Relaxed structures from a DFT study of the reaction O-Sn(OMe)3* + H2O → O-Sn(OH)(OMe)2* + MeOH (co-reactant's ligand exchange; following O-H* + Sn(OMe)4 → O-Sn(OMe)3* + MeOH; the grafted Sn is bonded to one O and one OH of the surface) on hydroxylated wurtzite ZnO(0001), with 5.6 bridging OH per nm²

They can include metastable forms and reference structures, such as a clean host or a free molecule. Learned potentials proposed many of the starting structures, and made any amorphous part.

A slab (C2H18O57SnZn48), relaxed in r2SCAN+rVV10 with the first 54 atoms held:
126
Lattice="11.174 0 0 -5.587 9.677 0 0 0 30" pbc="T T F"
H 0.863 1.576 6
H 6.45 1.576 6
H 0.863 4.802 6
H 6.45 4.801 6
H 0.863 8.027 6
H 6.45 8.027 6
O 0.86 1.577 6.964
O 6.447 1.577 6.964
O 3.672 3.197 6.997
O 9.259 3.197 6.997
O 0.86 4.803 6.964
O 6.447 4.803 6.964
O -1.915 6.423 6.997
O 3.672 6.423 6.997
O 0.86 8.028 6.964
O 6.447 8.029 6.964
O -1.915 9.648 6.997
O 3.672 9.649 6.997
Zn 4.475 1.585 7.592
Zn 10.062 1.585 7.592
Zn 1.898 3.19 7.625
Zn 7.486 3.19 7.625
Zn -1.112 4.81 7.592
Zn 4.475 4.81 7.592
Zn -3.689 6.416 7.625
Zn 1.899 6.416 7.625
Zn -1.112 8.036 7.592
Zn 4.475 8.036 7.592
Zn -3.689 9.642 7.625
Zn 1.898 9.642 7.625
O 4.606 1.587 9.586
O 10.193 1.587 9.586
O 1.751 3.179 9.559
O 7.339 3.179 9.559
O -0.981 4.812 9.586
O 4.606 4.812 9.586
O 1.752 6.405 9.559
O 7.339 6.405 9.559
O -0.981 8.038 9.586
O 4.606 8.038 9.586
O -3.836 9.63 9.559
O 1.751 9.63 9.559
Zn 3.638 3.2 10.166
Zn 9.225 3.2 10.166
Zn -1.949 6.425 10.166
Zn 3.638 6.425 10.166
Zn -1.949 9.651 10.166
Zn 3.638 9.651 10.166
Zn 0.864 1.565 10.272
Zn 6.451 1.565 10.272
Zn 0.864 4.791 10.272
Zn 6.451 4.79 10.272
Zn 0.864 8.016 10.272
Zn 6.451 8.016 10.272
O 3.586 3.194 12.127
O 9.176 3.22 12.146
O -1.988 6.39 12.134
O 3.582 6.432 12.131
O -1.988 9.646 12.109
O 3.591 9.673 12.141
O 0.871 1.552 12.243
O 6.474 1.563 12.222
O 6.447 4.8 12.216
O 0.908 8.043 12.218
O 6.463 8 12.215
O 0.888 4.804 12.254
Zn -1.014 8.022 12.636
Zn 4.565 1.58 12.68
Zn 10.127 1.608 12.722
Zn 4.544 4.816 12.7
Zn 4.551 8.047 12.687
Zn -1.02 4.806 12.78
Zn 1.786 3.169 12.922
Zn 7.343 3.191 12.928
Zn 7.37 6.393 12.939
Zn -3.785 9.593 12.893
Zn 1.783 6.441 12.951
Zn 1.786 9.645 12.987
O -1.025 8.038 14.537
O 4.523 1.579 14.601
O 4.475 4.828 14.625
O 4.535 8.083 14.613
O 10.135 1.681 14.68
O -0.973 4.794 14.742
O 7.3 3.204 14.903
O 7.381 6.383 14.917
O -3.742 9.53 14.89
O 1.787 3.09 14.951
O 1.79 6.484 14.975
O 1.817 9.667 14.986
Zn 9.312 0.018 15.346
Zn 3.727 3.185 15.32
Zn 9.187 3.243 15.338
Zn -1.899 6.483 15.329
Zn 3.708 6.471 15.332
Zn -1.84 9.619 15.297
Zn 0.77 1.419 15.367
Zn 0.865 4.811 15.457
Zn 6.256 1.588 15.575
Zn 6.242 4.821 15.607
Zn 0.622 8.042 15.631
Zn 6.278 7.975 15.565
O 10.946 0.032 16.66
O 5.282 3.207 16.706
O 5.27 6.448 16.671
O -0.31 9.669 16.678
O -0.637 6.74 16.848
O -1.827 3.447 17.371
O 0.803 4.447 17.453
H 10.857 0.125 17.613
H 5.23 6.442 17.63
H -0.466 9.488 17.609
H 0.662 2.371 17.655
H 2.306 3.061 17.732
H 5.159 3.213 17.66
H 8.438 3.467 17.703
H -3.347 7.694 17.895
C 1.257 3.228 18.005
Sn -1.045 5.255 18.043
O -3.022 5.659 18.236
C -3.366 6.941 18.702
H 1.185 3.246 19.098
H 6.792 6.92 19.115
H -2.701 7.294 19.501
O -0.605 5.316 19.965
H 0.344 5.401 20.09

A slab (C2H18O57SnZn48), relaxed in r2SCAN+rVV10 with the first 54 atoms held:
126
Lattice="11.174 0 0 -5.587 9.677 0 0 0 30" pbc="T T F"
H 0.863 1.576 6
H 6.45 1.576 6
H 0.863 4.802 6
H 6.45 4.801 6
H 0.863 8.027 6
H 6.45 8.027 6
O 0.86 1.577 6.964
O 6.447 1.577 6.964
O 3.672 3.197 6.997
O 9.259 3.197 6.997
O 0.86 4.803 6.964
O 6.447 4.803 6.964
O -1.915 6.423 6.997
O 3.672 6.423 6.997
O 0.86 8.028 6.964
O 6.447 8.029 6.964
O -1.915 9.648 6.997
O 3.672 9.649 6.997
Zn 4.475 1.585 7.592
Zn 10.062 1.585 7.592
Zn 1.898 3.19 7.625
Zn 7.486 3.19 7.625
Zn -1.112 4.81 7.592
Zn 4.475 4.81 7.592
Zn -3.689 6.416 7.625
Zn 1.899 6.416 7.625
Zn -1.112 8.036 7.592
Zn 4.475 8.036 7.592
Zn -3.689 9.642 7.625
Zn 1.898 9.642 7.625
O 4.606 1.587 9.586
O 10.193 1.587 9.586
O 1.751 3.179 9.559
O 7.339 3.179 9.559
O -0.981 4.812 9.586
O 4.606 4.812 9.586
O 1.752 6.405 9.559
O 7.339 6.405 9.559
O -0.981 8.038 9.586
O 4.606 8.038 9.586
O -3.836 9.63 9.559
O 1.751 9.63 9.559
Zn 3.638 3.2 10.166
Zn 9.225 3.2 10.166
Zn -1.949 6.425 10.166
Zn 3.638 6.425 10.166
Zn -1.949 9.651 10.166
Zn 3.638 9.651 10.166
Zn 0.864 1.565 10.272
Zn 6.451 1.565 10.272
Zn 0.864 4.791 10.272
Zn 6.451 4.79 10.272
Zn 0.864 8.016 10.272
Zn 6.451 8.016 10.272
O 9.178 0.002 12.142
O 3.592 3.19 12.124
O 9.179 3.221 12.142
O -1.992 6.392 12.134
O 3.582 6.437 12.128
O -1.986 9.641 12.113
O 0.862 1.543 12.24
O 6.477 1.567 12.223
O 0.892 4.805 12.248
O 6.451 4.801 12.223
O 0.898 8.049 12.219
O 6.468 7.992 12.218
Zn 4.568 1.576 12.679
Zn 10.122 1.613 12.739
Zn 4.543 4.819 12.688
Zn -1.02 8.017 12.658
Zn 4.554 8.052 12.68
Zn -1.019 4.808 12.77
Zn 1.785 3.161 12.899
Zn 7.355 3.19 12.931
Zn 1.78 6.447 12.941
Zn -3.786 9.591 12.893
Zn 7.377 6.391 12.957
Zn 1.786 9.646 12.986
O 4.53 1.57 14.601
O 4.455 4.835 14.614
O -1.041 8.013 14.564
O 4.535 8.1 14.604
O 10.123 1.706 14.699
O -0.955 4.801 14.724
O 1.791 3.071 14.913
O 7.318 3.203 14.909
O -3.745 9.525 14.889
O 7.382 6.367 14.95
O 1.78 6.498 14.957
O 1.815 9.667 14.986
Zn 9.311 0.03 15.343
Zn 3.723 3.179 15.302
Zn 3.691 6.488 15.325
Zn -1.842 9.613 15.3
Zn 0.766 1.42 15.368
Zn 9.199 3.282 15.386
Zn 0.884 4.797 15.412
Zn -1.881 6.445 15.377
Zn 6.263 1.586 15.575
Zn 6.216 4.806 15.561
Zn 0.618 8.042 15.637
Zn 6.269 7.979 15.562
O 10.949 0.049 16.662
O 5.288 3.218 16.69
O 5.219 6.479 16.669
O -0.308 9.665 16.681
O -0.649 6.725 16.906
O -1.703 3.653 17.38
O 0.998 4.479 17.384
H 10.872 0.155 17.615
H 2.577 3.165 17.599
H 5.146 3.238 17.641
H 5.098 6.505 17.621
H -0.465 9.479 17.612
H 0.965 2.412 17.687
H 7.299 5.408 17.801
H 8.68 3.494 17.908
C 1.549 3.308 17.954
H -3.368 7.09 18.013
Sn -0.712 5.306 18.238
C -3.532 6.141 18.552
H 1.565 3.392 19.042
O -2.407 5.708 19.255
H 6.813 6.296 19.255
O 0.228 5.168 19.969
H -0.412 5.395 20.651

A slab (C2H18O57SnZn48), relaxed in r2SCAN+rVV10 with the first 54 atoms held:
126
Lattice="11.174 0 0 -5.587 9.677 0 0 0 30" pbc="T T F"
H 0.863 1.576 6
H 6.45 1.576 6
H 0.863 4.802 6
H 6.45 4.802 6
H 0.863 8.027 6
H 6.45 8.027 6
O 0.86 1.577 6.964
O 6.447 1.577 6.964
O 3.672 3.197 6.997
O 9.259 3.197 6.997
O 0.86 4.803 6.964
O 6.447 4.803 6.964
O -1.915 6.423 6.997
O 3.672 6.423 6.997
O 0.86 8.028 6.964
O 6.447 8.029 6.964
O -1.915 9.648 6.997
O 3.672 9.648 6.997
Zn 4.475 1.585 7.592
Zn 10.062 1.585 7.592
Zn 1.898 3.19 7.626
Zn 7.486 3.19 7.626
Zn -1.112 4.81 7.592
Zn 4.475 4.81 7.592
Zn -3.688 6.416 7.626
Zn 1.898 6.416 7.626
Zn -1.112 8.036 7.592
Zn 4.475 8.036 7.592
Zn -3.688 9.642 7.626
Zn 1.898 9.642 7.626
O 4.606 1.587 9.586
O 10.193 1.587 9.586
O 1.752 3.179 9.559
O 7.339 3.179 9.559
O -0.981 4.812 9.586
O 4.606 4.812 9.586
O 1.752 6.405 9.559
O 7.339 6.405 9.559
O -0.981 8.038 9.586
O 4.606 8.038 9.586
O -3.836 9.63 9.559
O 1.752 9.63 9.559
Zn 3.638 3.2 10.166
Zn 9.225 3.2 10.166
Zn -1.949 6.425 10.166
Zn 3.638 6.425 10.166
Zn -1.949 9.651 10.166
Zn 3.638 9.651 10.166
Zn 0.864 1.565 10.272
Zn 6.451 1.565 10.272
Zn 0.864 4.791 10.272
Zn 6.451 4.79 10.272
Zn 0.864 8.016 10.272
Zn 6.451 8.016 10.272
O 9.192 3.236 12.13
O -1.999 6.38 12.121
O -1.995 9.628 12.113
O 3.597 9.675 12.118
O 0.924 1.556 12.232
O 6.442 1.557 12.212
O 3.597 3.214 12.163
O 6.41 4.792 12.201
O 3.595 6.41 12.157
O 0.924 8.035 12.226
O 6.453 8.021 12.214
O 0.885 4.804 12.274
Zn 10.167 1.607 12.635
Zn -1.015 8.009 12.616
Zn 4.534 1.568 12.702
Zn 4.543 8.048 12.692
Zn 7.344 3.194 12.85
Zn -1.022 4.822 12.808
Zn 4.55 4.817 12.83
Zn 7.345 6.382 12.886
Zn -3.781 9.593 12.938
Zn 1.803 9.666 12.937
Zn 1.792 3.175 12.961
Zn 1.798 6.43 12.974
O -0.993 7.945 14.513
O 4.476 1.497 14.63
O -0.967 1.691 14.552
O 4.502 8.147 14.612
O 7.326 3.161 14.798
O -1.014 4.826 14.785
O 4.541 4.838 14.791
O 7.286 6.34 14.832
O 7.426 0.069 14.945
O 1.791 3.117 15.017
O 1.802 6.488 15.031
O -3.756 9.502 14.952
Zn 9.207 3.181 15.217
Zn -2.008 6.508 15.32
Zn 9.35 0.105 15.357
Zn 0.769 1.431 15.439
Zn 3.738 3.149 15.381
Zn 3.765 6.515 15.423
Zn -1.823 9.51 15.376
Zn 6.264 1.602 15.47
Zn 0.822 4.817 15.503
Zn 6.286 7.925 15.472
Zn 0.729 8.136 15.457
Zn 6.389 4.698 15.699
O 5.312 2.984 16.686
O -0.349 9.282 16.748
O 10.795 0.364 16.778
O 5.222 6.822 16.844
O -1.524 6.765 17.173
O 9.256 3.033 17.261
O 0.351 4.6 17.443
H -0.688 8.618 17.373
H 10.48 0.93 17.493
H 8.35 2.822 17.527
O 7.412 4.938 17.518
H 5.296 2.96 17.646
H 4.96 7.395 17.572
H 6.993 5.78 17.751
H 0.851 2.618 17.903
Sn -1.672 4.992 17.905
H 2.148 3.821 18.091
C 1.073 3.649 18.214
H 0.823 3.748 19.273
O -1.556 4.753 19.85
H 7.685 5.215 20.503
H -2.348 6.58 20.507
C -2.443 5.499 20.668
H -2.193 5.288 21.71

A slab (C2H18O57SnZn48), relaxed in r2SCAN+rVV10 with the first 54 atoms held:
126
Lattice="11.174 0 0 -5.587 9.677 0 0 0 30" pbc="T T F"
H 0.863 1.576 6
H 6.45 1.576 6
H 0.863 4.802 6
H 6.45 4.801 6
H 0.863 8.027 6
H 6.45 8.027 6
O 0.86 1.577 6.964
O 6.447 1.577 6.964
O 3.672 3.197 6.997
O 9.259 3.197 6.997
O 0.86 4.803 6.964
O 6.447 4.803 6.964
O -1.915 6.423 6.997
O 3.672 6.423 6.997
O 0.86 8.028 6.964
O 6.447 8.029 6.964
O -1.915 9.648 6.997
O 3.672 9.649 6.997
Zn 4.475 1.585 7.592
Zn 10.062 1.585 7.592
Zn 1.898 3.19 7.625
Zn 7.486 3.19 7.625
Zn -1.112 4.81 7.592
Zn 4.475 4.81 7.592
Zn -3.689 6.416 7.625
Zn 1.899 6.416 7.625
Zn -1.112 8.036 7.592
Zn 4.475 8.036 7.592
Zn -3.689 9.642 7.625
Zn 1.898 9.642 7.625
O 4.606 1.587 9.586
O 10.193 1.587 9.586
O 1.751 3.179 9.559
O 7.339 3.179 9.559
O -0.981 4.812 9.586
O 4.606 4.812 9.586
O 1.752 6.405 9.559
O 7.339 6.405 9.559
O -0.981 8.038 9.586
O 4.606 8.038 9.586
O -3.836 9.63 9.559
O 1.751 9.63 9.559
Zn 3.638 3.2 10.166
Zn 9.225 3.2 10.166
Zn -1.949 6.425 10.166
Zn 3.638 6.425 10.166
Zn -1.949 9.651 10.166
Zn 3.638 9.651 10.166
Zn 0.864 1.565 10.272
Zn 6.451 1.565 10.272
Zn 0.864 4.791 10.272
Zn 6.451 4.79 10.272
Zn 0.864 8.016 10.272
Zn 6.451 8.016 10.272
O 3.586 3.192 12.127
O 9.175 3.219 12.144
O -1.988 6.392 12.133
O 3.582 6.435 12.131
O -1.99 9.646 12.109
O 3.593 9.674 12.143
O 0.868 1.55 12.243
O 6.473 1.561 12.221
O 6.445 4.801 12.217
O 0.908 8.043 12.217
O 6.463 7.999 12.216
O 0.892 4.803 12.253
Zn -1.014 8.024 12.636
Zn 4.565 1.579 12.681
Zn 10.126 1.61 12.73
Zn 4.541 4.817 12.696
Zn 4.552 8.049 12.691
Zn -1.018 4.806 12.772
Zn 1.786 3.166 12.921
Zn 7.343 3.189 12.923
Zn 7.372 6.393 12.939
Zn -3.787 9.593 12.896
Zn 1.783 6.442 12.953
Zn 1.787 9.644 12.987
O -1.023 8.038 14.538
O 4.524 1.578 14.602
O 4.463 4.83 14.622
O 4.538 8.086 14.618
O 10.132 1.691 14.689
O -0.969 4.797 14.73
O 1.788 3.084 14.948
O 7.296 3.203 14.897
O 7.385 6.377 14.92
O -3.743 9.528 14.892
O 1.788 6.484 14.976
O 1.82 9.667 14.986
Zn 9.314 0.022 15.349
Zn 3.726 3.183 15.323
Zn 9.184 3.257 15.343
Zn -1.89 6.477 15.323
Zn 3.706 6.475 15.337
Zn -1.84 9.618 15.298
Zn 0.768 1.42 15.377
Zn 0.866 4.804 15.448
Zn 6.258 1.585 15.575
Zn 6.231 4.817 15.582
Zn 0.623 8.042 15.633
Zn 6.282 7.974 15.568
O 10.947 0.041 16.664
O 5.283 3.211 16.704
O 5.28 6.446 16.671
O -0.308 9.669 16.677
O -0.653 6.749 16.857
O -1.898 3.538 17.366
O 0.783 4.445 17.428
H 10.857 0.143 17.616
H 5.237 6.432 17.631
H -0.46 9.487 17.608
H 0.715 2.381 17.749
H 2.336 3.122 17.724
H 5.146 3.226 17.656
H 8.362 3.603 17.674
H -3.28 7.693 17.723
C 1.294 3.273 18.033
Sn -1.009 5.279 18.083
O -2.951 5.768 18.469
C -3.269 7.121 18.667
H 1.262 3.365 19.121
H 6.908 7.2 19.117
H -2.566 7.635 19.34
O -0.401 5.167 19.957
H -1.16 5.287 20.536
